Q: What does DFT (r2SCAN) give for Ir3TbB2 (P6/mmm)?
A: The ρλ product along the least favorable axis is 25.6 ×10⁻¹⁶ Ω m².